Relaxed structures from a DFT study of the As vacancy at the Ga core of the perfect 60° dislocation in GaAs (F-43m)

They can include metastable forms and reference structures, such as a clean host or a free molecule. Learned potentials proposed many of the starting structures, and made any amorphous part.

The defect in the dipole's cell (As287Ga288, charge +2), relaxed in r2SCAN:
575
Lattice="18.9511 -19.7375 -0.8986 22.6495 19.7375 0.508 0 0 16.0337" pbc="T T T"
As 24.859 -0.41 -0.209
Ga 27.107 0.475 -0.217
As 23.031 -3.695 0.015
Ga 18.338 -2.879 -0.005
Ga 25.34 -2.852 0.024
Ga 23.192 -6.162 0.143
As 16.097 -3.754 0.083
As 20.638 -16.864 0.211
Ga 23.021 -16.026 0.208
As 23.189 -13.559 0.237
As 25.609 -10.272 0.232
Ga 20.935 -9.447 0.222
As 20.883 -6.985 0.162
As 27.959 -6.914 0.209
Ga 16.269 -6.196 0.221
As 30.336 -3.427 0.194
Ga 16.119 -16.035 0.267
As 16.276 -13.581 0.326
Ga 25.554 -12.764 0.253
Ga 18.585 -12.739 0.265
As 18.629 -10.282 0.266
Ga 27.954 -9.437 0.275
Ga 30.297 -5.99 0.279
Ga 14.068 -9.486 0.383
As 14.008 -7.063 0.386
Ga 11.643 -3.013 0.411
As 11.135 -0.64 0.386
As 11.772 -10.293 0.508
Ga 32.856 -2.748 0.498
Ga 9.476 -6.367 0.62
As 7.163 -7.05 0.724
As 9.47 -3.986 0.749
As 40.415 -0.439 0.667
Ga 35.864 0.434 0.712
As 33.437 -0.315 0.77
As 36.449 2.859 0.843
Ga 5.168 -2.857 0.878
Ga 1.189 0.438 1.049
Ga 32.338 4.027 0.983
As 32.084 6.374 1.048
Ga 34.447 7.038 0.954
As 5.705 -0.442 1.075
Ga 8.131 0.332 1.07
As 8.819 2.743 1.14
Ga 29.814 10.282 1.165
Ga 11.356 3.452 1.269
As 11.315 6.002 1.253
Ga 13.651 6.922 1.33
Ga 27.557 7.062 1.277
As 13.657 9.444 1.278
As 27.529 9.482 1.265
Ga 25.331 13.583 1.341
As 18.405 6.15 1.412
As 25.307 6.193 1.36
Ga 20.709 6.983 1.409
As 20.668 9.443 1.379
Ga 16 10.27 1.351
Ga 22.969 10.282 1.355
As 23.026 12.738 1.381
As 16.062 12.759 1.357
Ga 18.421 13.554 1.398
As 25.503 16.035 1.422
As 14.445 -0.541 1.549
As 16.256 2.834 1.467
As 23.223 2.858 1.519
Ga 18.559 3.685 1.498
Ga 25.451 3.757 1.481
As 18.616 16.019 1.46
Ga 20.989 16.86 1.467
Ga 16.677 0.386 1.67
Ga 23.626 0.418 1.745
As 21.367 -0.439 1.753
As 28.418 -0.184 1.817
As 19.522 -3.713 2.021
Ga 21.801 -2.88 1.986
As 26.65 -3.589 2.068
Ga 14.93 -2.926 2.068
Ga 29.003 -2.664 2.129
Ga 19.531 -16.022 2.222
Ga 22.045 -12.728 2.24
As 22.103 -10.259 2.228
Ga 24.436 -9.436 2.225
As 17.425 -7.008 2.225
As 24.41 -6.952 2.162
Ga 19.705 -6.168 2.156
Ga 26.741 -6.093 2.187
As 17.189 -16.886 2.259
As 19.712 -13.562 2.262
Ga 15.193 -12.715 2.341
As 29.119 -10.318 2.296
Ga 17.491 -9.454 2.274
As 31.476 -6.886 2.31
Ga 30.103 1.557 2.304
As 15.204 -10.285 2.374
Ga 12.87 -6.267 2.408
As 12.745 -3.854 2.395
Ga 10.635 -9.529 2.541
Ga 33.851 -6.122 2.455
As 34.003 -3.636 2.508
As 10.611 -7.13 2.596
Ga 36.438 -2.869 2.569
As 36.948 -0.435 2.69
Ga 39.336 0.418 2.677
Ga 32.412 0.79 2.742
Ga 6.073 -6.208 2.753
Ga 8.46 -3.092 2.794
Ga 35.475 3.828 2.85
As 6.158 -3.779 2.858
As 35.543 6.237 2.943
As 2.264 -0.419 3.047
As 33.163 3.106 2.995
Ga 28.881 3.696 3
As 9.046 -0.727 3.097
Ga 4.644 0.435 3.076
As 5.2 2.862 3.108
Ga 7.651 3.621 3.139
Ga 30.969 7.103 3.107
As 30.958 9.503 3.143
As 7.759 6.112 3.163
As 28.754 6.146 3.172
Ga 10.139 6.89 3.236
As 12.668 2.706 3.312
Ga 12.487 10.318 3.261
Ga 26.396 10.297 3.282
As 26.428 12.733 3.329
Ga 13.146 0.238 3.432
Ga 14.99 3.636 3.428
As 14.879 6.121 3.358
As 21.88 6.158 3.418
Ga 17.205 6.965 3.402
Ga 24.153 7.011 3.37
As 17.179 9.442 3.364
As 24.112 9.458 3.35
Ga 19.506 10.263 3.383
As 19.57 12.729 3.4
Ga 21.898 13.563 3.395
Ga 24.43 16.885 3.441
As 19.77 2.856 3.529
As 26.631 2.925 3.454
Ga 22.043 3.702 3.505
As 22.094 16.021 3.461
As 17.9 -0.445 3.721
Ga 20.163 0.409 3.718
Ga 27.02 0.495 3.711
As 24.812 -0.439 3.791
As 23.02 -3.709 4.02
Ga 18.338 -2.878 4.002
Ga 25.327 -2.869 4.026
Ga 23.186 -6.171 4.149
As 16.097 -3.751 4.091
As 20.637 -16.863 4.218
Ga 23.02 -16.026 4.214
As 23.189 -13.558 4.244
As 25.609 -10.271 4.239
Ga 20.932 -9.452 4.229
As 20.878 -6.991 4.169
As 27.961 -6.911 4.215
Ga 16.271 -6.191 4.229
As 30.339 -3.423 4.202
Ga 16.105 -16.036 4.268
As 16.272 -13.582 4.332
Ga 25.554 -12.764 4.26
Ga 18.58 -12.741 4.272
As 18.626 -10.285 4.273
Ga 27.955 -9.436 4.278
Ga 30.3 -5.986 4.28
Ga 14.073 -9.477 4.394
As 14.012 -7.056 4.396
Ga 11.643 -3.016 4.418
As 11.134 -0.643 4.394
As 11.786 -10.286 4.521
Ga 32.856 -2.722 4.497
Ga 9.474 -6.372 4.627
As 7.161 -7.058 4.731
As 40.414 -0.438 4.672
As 33.421 -0.279 4.698
Ga 35.854 0.444 4.684
As 9.469 -3.99 4.756
As 36.431 2.866 4.838
Ga 5.168 -2.857 4.886
Ga 32.103 3.978 5.039
Ga 34.445 7.05 4.976
As 5.705 -0.442 5.082
Ga 8.131 0.333 5.078
Ga 1.188 0.438 5.055
As 8.82 2.744 5.149
As 32.131 6.361 5.073
As 29.884 3.071 5.161
Ga 27.585 6.996 5.202
As 27.538 9.435 5.241
Ga 29.811 10.272 5.17
Ga 11.358 3.452 5.278
As 11.315 6.002 5.262
Ga 13.652 6.922 5.339
As 13.657 9.444 5.286
Ga 25.332 13.583 5.348
Ga 25.451 3.747 5.434
As 18.405 6.15 5.421
As 25.313 6.184 5.363
Ga 20.709 6.981 5.417
As 20.668 9.443 5.387
Ga 16 10.27 5.36
Ga 22.97 10.282 5.361
As 23.027 12.737 5.39
As 16.062 12.759 5.363
Ga 18.421 13.555 5.406
As 25.503 16.035 5.43
As 16.255 2.834 5.476
As 23.217 2.856 5.522
Ga 18.558 3.685 5.508
As 18.615 16.021 5.467
Ga 20.988 16.861 5.474
As 14.445 -0.539 5.557
Ga 16.677 0.387 5.679
As 21.361 -0.443 5.765
As 28.261 -0.364 5.781
Ga 23.617 0.417 5.752
As 19.519 -3.716 6.029
Ga 21.799 -2.884 5.993
As 26.604 -3.661 6.075
Ga 14.931 -2.923 6.076
Ga 28.946 -2.77 6.135
Ga 30.259 0.88 6.122
Ga 19.524 -16.025 6.227
Ga 22.039 -12.736 6.248
As 22.094 -10.27 6.236
Ga 24.425 -9.455 6.233
As 17.423 -7.012 6.233
As 24.39 -6.979 6.169
Ga 19.703 -6.172 6.164
Ga 26.717 -6.14 6.197
As 17.181 -16.885 6.262
As 19.707 -13.567 6.269
As 29.118 -10.317 6.302
Ga 17.488 -9.459 6.282
As 31.475 -6.884 6.315
Ga 15.184 -12.727 6.352
As 15.202 -10.294 6.381
Ga 12.873 -6.261 6.417
As 12.746 -3.849 6.404
Ga 10.64 -9.517 6.547
Ga 33.85 -6.115 6.458
As 34.006 -3.625 6.504
As 10.615 -7.121 6.606
Ga 36.44 -2.86 6.574
As 36.936 -0.424 6.678
Ga 39.327 0.419 6.677
Ga 6.074 -6.211 6.758
Ga 8.461 -3.094 6.801
Ga 32.563 0.715 6.808
As 6.159 -3.781 6.864
Ga 35.452 3.791 6.871
As 33.164 3.075 6.987
As 35.541 6.211 6.952
As 9.046 -0.727 7.104
As 2.262 -0.418 7.054
Ga 4.642 0.436 7.083
As 5.197 2.863 7.116
Ga 7.649 3.621 7.146
Ga 30.996 7.119 7.097
Ga 28.734 3.886 7.194
As 7.758 6.113 7.17
As 28.725 6.291 7.22
Ga 10.138 6.891 7.244
As 30.965 9.518 7.153
As 12.671 2.708 7.322
Ga 12.487 10.32 7.268
Ga 26.404 10.275 7.264
As 26.432 12.718 7.326
Ga 13.148 0.24 7.441
As 26.581 2.895 7.449
Ga 14.994 3.637 7.439
As 14.88 6.122 7.367
As 21.886 6.157 7.424
Ga 17.207 6.965 7.412
Ga 24.162 7.008 7.372
As 17.18 9.442 7.373
As 24.115 9.454 7.355
Ga 19.507 10.262 7.391
As 19.57 12.729 7.408
Ga 21.898 13.564 7.402
Ga 24.429 16.885 7.447
As 19.771 2.855 7.538
Ga 22.045 3.701 7.51
As 22.093 16.022 7.469
As 17.898 -0.445 7.731
Ga 20.16 0.408 7.728
Ga 27.037 0.476 7.736
As 24.815 -0.443 7.797
As 23.013 -3.714 8.029
Ga 18.338 -2.879 8.011
Ga 25.32 -2.88 8.033
As 16.097 -3.751 8.099
As 20.63 -16.864 8.226
Ga 23.015 -16.028 8.223
As 25.606 -10.278 8.248
Ga 20.93 -9.455 8.238
As 20.874 -6.994 8.178
As 27.957 -6.925 8.224
Ga 16.271 -6.191 8.237
Ga 23.183 -6.178 8.157
As 30.334 -3.441 8.208
Ga 16.115 -16.036 8.284
As 16.276 -13.583 8.341
As 23.186 -13.561 8.253
Ga 25.552 -12.768 8.269
Ga 18.582 -12.742 8.281
As 18.625 -10.286 8.282
Ga 27.953 -9.444 8.289
Ga 30.298 -5.999 8.29
Ga 14.074 -9.477 8.4
As 14.014 -7.056 8.404
Ga 11.644 -3.011 8.428
As 11.135 -0.639 8.403
As 11.789 -10.286 8.526
Ga 32.869 -2.751 8.511
Ga 9.476 -6.365 8.636
As 7.163 -7.047 8.74
As 40.408 -0.434 8.675
Ga 35.908 0.439 8.713
As 9.471 -3.985 8.765
As 33.506 -0.331 8.759
Ga 5.168 -2.857 8.891
As 36.453 2.864 8.853
Ga 32.137 3.968 9.019
Ga 34.448 7.048 8.974
As 5.703 -0.442 9.09
Ga 8.13 0.333 9.085
Ga 1.184 0.438 9.062
As 32.135 6.355 9.071
As 8.819 2.744 9.156
As 29.908 3.094 9.166
Ga 27.56 7.069 9.24
Ga 29.815 10.285 9.176
Ga 11.357 3.453 9.285
As 11.314 6.003 9.269
Ga 13.651 6.923 9.346
As 13.657 9.445 9.293
As 27.528 9.487 9.266
Ga 25.334 13.576 9.347
Ga 25.44 3.741 9.446
As 18.41 6.151 9.431
As 25.315 6.184 9.372
Ga 20.715 6.98 9.425
As 20.672 9.442 9.396
Ga 16 10.272 9.365
Ga 22.975 10.28 9.368
As 23.028 12.736 9.397
As 16.061 12.763 9.367
Ga 18.42 13.558 9.412
As 25.504 16.031 9.434
As 16.264 2.836 9.489
As 23.212 2.853 9.536
Ga 18.57 3.686 9.523
As 18.615 16.025 9.472
Ga 20.988 16.864 9.481
As 14.448 -0.537 9.567
Ga 16.681 0.389 9.69
As 21.362 -0.444 9.773
As 28.267 -0.372 9.794
Ga 23.618 0.412 9.757
As 19.517 -3.717 10.039
Ga 21.796 -2.886 10.003
As 26.602 -3.666 10.082
Ga 14.934 -2.921 10.085
Ga 28.947 -2.787 10.141
Ga 30.265 0.878 10.076
Ga 19.527 -16.025 10.241
As 22.092 -10.271 10.246
Ga 24.424 -9.458 10.242
As 17.422 -7.012 10.242
As 24.388 -6.981 10.178
Ga 19.702 -6.172 10.174
Ga 26.716 -6.146 10.204
As 17.185 -16.885 10.279
As 19.707 -13.567 10.28
Ga 22.039 -12.737 10.258
As 29.117 -10.322 10.312
Ga 17.488 -9.459 10.291
As 31.475 -6.893 10.325
Ga 15.188 -12.727 10.358
As 15.203 -10.294 10.389
Ga 12.875 -6.259 10.425
As 12.748 -3.847 10.413
Ga 33.852 -6.131 10.47
As 34.012 -3.646 10.521
Ga 10.646 -9.515 10.55
As 10.617 -7.119 10.613
Ga 36.446 -2.869 10.586
As 36.965 -0.436 10.706
Ga 39.344 0.417 10.696
Ga 6.074 -6.203 10.766
Ga 8.461 -3.089 10.809
Ga 32.564 0.713 10.801
As 6.158 -3.774 10.873
Ga 35.462 3.789 10.876
As 33.172 3.072 10.988
As 35.545 6.21 10.954
As 9.047 -0.724 11.113
As 2.259 -0.42 11.062
Ga 4.639 0.434 11.092
As 5.197 2.86 11.123
Ga 30.998 7.127 11.085
Ga 7.648 3.619 11.155
Ga 28.752 3.908 11.17
As 7.757 6.11 11.18
As 28.724 6.311 11.233
As 30.969 9.523 11.157
As 12.67 2.709 11.329
Ga 10.137 6.888 11.253
Ga 12.486 10.314 11.277
Ga 26.393 10.305 11.284
As 26.428 12.739 11.341
Ga 13.147 0.242 11.449
Ga 14.992 3.638 11.446
As 14.88 6.124 11.375
As 21.889 6.157 11.438
Ga 17.207 6.968 11.418
Ga 24.163 7.006 11.38
As 17.179 9.446 11.38
As 24.115 9.454 11.367
Ga 19.507 10.265 11.398
As 19.57 12.732 11.415
Ga 21.898 13.565 11.409
As 26.604 2.905 11.458
Ga 22.069 3.703 11.536
As 22.093 16.024 11.476
Ga 24.43 16.882 11.454
As 19.79 2.858 11.558
As 17.906 -0.442 11.742
Ga 20.17 0.41 11.741
Ga 27.038 0.482 11.744
As 24.82 -0.442 11.803
As 23.015 -3.711 12.038
Ga 18.341 -2.876 12.022
Ga 25.323 -2.88 12.043
As 16.1 -3.749 12.109
As 20.637 -16.865 12.236
Ga 23.02 -16.028 12.232
Ga 20.93 -9.454 12.248
As 20.875 -6.993 12.187
As 27.957 -6.925 12.234
Ga 16.274 -6.19 12.246
Ga 23.183 -6.176 12.167
As 30.335 -3.447 12.214
Ga 16.113 -16.035 12.299
As 23.188 -13.561 12.262
Ga 25.553 -12.768 12.278
Ga 18.581 -12.742 12.291
As 18.624 -10.286 12.292
As 25.606 -10.277 12.257
Ga 27.953 -9.445 12.298
Ga 30.299 -6.004 12.299
As 16.273 -13.582 12.352
Ga 14.077 -9.475 12.407
As 14.016 -7.054 12.412
Ga 11.645 -3.01 12.436
As 11.135 -0.637 12.411
As 11.791 -10.283 12.532
Ga 32.869 -2.762 12.518
Ga 9.478 -6.362 12.642
As 7.164 -7.041 12.747
As 40.412 -0.438 12.695
Ga 35.907 0.434 12.722
As 9.471 -3.982 12.773
As 33.5 -0.338 12.756
Ga 5.168 -2.856 12.903
As 36.442 2.862 12.868
Ga 32.145 3.985 13.004
Ga 34.46 7.052 12.974
As 5.703 -0.441 13.099
Ga 8.13 0.333 13.095
Ga 1.188 0.436 13.075
As 32.144 6.366 13.061
As 8.819 2.744 13.165
As 29.927 3.077 13.167
Ga 27.553 7.096 13.233
Ga 29.819 10.293 13.179
Ga 11.356 3.452 13.294
As 11.314 6.003 13.279
As 13.656 9.444 13.304
As 27.528 9.509 13.28
As 18.407 6.152 13.437
As 25.321 6.19 13.39
Ga 13.651 6.923 13.355
Ga 20.711 6.983 13.433
As 20.669 9.444 13.403
Ga 16 10.27 13.376
Ga 22.971 10.283 13.376
As 23.027 12.739 13.405
As 16.062 12.759 13.382
Ga 18.421 13.555 13.423
Ga 25.332 13.583 13.365
As 25.503 16.035 13.446
As 16.258 2.836 13.493
Ga 18.562 3.687 13.527
Ga 25.502 3.75 13.478
As 18.616 16.021 13.487
Ga 20.99 16.861 13.492
As 14.446 -0.537 13.574
As 23.261 2.861 13.568
Ga 16.679 0.388 13.697
As 21.381 -0.434 13.786
As 28.252 -0.38 13.802
Ga 23.645 0.418 13.777
As 19.525 -3.712 14.048
Ga 21.805 -2.877 14.015
As 26.604 -3.662 14.093
Ga 14.933 -2.921 14.093
Ga 28.951 -2.79 14.148
Ga 30.255 0.845 14.084
Ga 19.532 -16.026 14.248
As 24.39 -6.978 14.187
Ga 19.706 -6.168 14.184
Ga 26.717 -6.142 14.213
As 17.191 -16.887 14.286
As 19.709 -13.566 14.288
Ga 22.041 -12.735 14.266
As 22.094 -10.269 14.254
As 29.118 -10.317 14.323
Ga 17.488 -9.458 14.301
Ga 24.425 -9.454 14.25
As 17.424 -7.011 14.252
As 31.474 -6.885 14.339
Ga 15.187 -12.728 14.37
As 15.2 -10.295 14.399
Ga 12.877 -6.258 14.432
As 12.748 -3.847 14.421
Ga 33.851 -6.125 14.482
As 34.009 -3.638 14.537
Ga 10.649 -9.507 14.555
As 10.618 -7.113 14.621
Ga 36.442 -2.867 14.597
As 36.942 -0.431 14.729
Ga 39.332 0.417 14.71
Ga 6.074 -6.207 14.778
Ga 8.46 -3.091 14.819
Ga 32.548 0.665 14.805
As 6.158 -3.777 14.883
Ga 35.463 3.792 14.899
As 33.142 3.04 14.974
Ga 28.676 4.044 14.98
As 35.535 6.21 14.964
As 9.046 -0.726 15.122
As 2.264 -0.419 15.073
Ga 4.644 0.435 15.102
As 5.199 2.862 15.134
Ga 31.024 7.152 15.066
Ga 7.65 3.621 15.164
As 7.758 6.112 15.189
As 30.972 9.541 15.165
As 12.669 2.707 15.337
As 28.736 6.383 15.26
Ga 10.138 6.89 15.262
Ga 12.486 10.318 15.288
Ga 26.393 10.297 15.309
As 14.879 6.122 15.383
As 21.883 6.159 15.443
Ga 17.206 6.966 15.427
Ga 24.156 7.014 15.393
As 17.179 9.443 15.39
As 24.111 9.459 15.375
Ga 19.506 10.263 15.407
As 19.57 12.729 15.425
As 26.428 12.733 15.355
Ga 21.898 13.564 15.42
Ga 13.146 0.24 15.457
Ga 14.99 3.637 15.453
Ga 22.051 3.705 15.537
As 22.094 16.021 15.487
Ga 24.43 16.884 15.466
As 19.776 2.857 15.555
As 26.685 2.907 15.55
As 17.901 -0.445 15.747
Ga 20.164 0.409 15.744
